Computed values

Compound & Symmetry & System & Theory & Result \\
\hline
In$_{2}$Ga$_{3}$P$_{3}$TeSe$_{2}$ & Pmm2 & - & DFT (r2SCAN) & N(E) within ~0.4 eV of E$_{F}$ 0.050 states/eV per atom; frequency of the highest optical mode at Γ in the computed cell 371.9 cm-1; ΔH$_{mix}$ relative to In$_{2}$Ga$_{3}$P$_{3}$Se$_{3}$ (Pmm2) and In$_{2}$Ga$_{3}$P$_{3}$Te$_{3}$ (Pmm2) -7.644 meV per atom \\
SrCaZrPbO6 & R3 & +1.6% uniaxial strain along [1-100] & DFT (PBEsol) & volume per atom 14.0 Å³ per atom \\